{"formula": "Br-exchanged Ge(111):H (one H per top Ge atom) with 2.4 H per nm² converted to Br", "case": "removal of one surface atom as GeBr2(g), cell area 1.25 nm²", "xc": "rev-vdW-DF2//r2SCAN+rVV10", "remark": "not checked against measurements; an upper bound", "energy required for removal at the least strongly held site found, any ligands being taken from the surface [eV]": 3.81}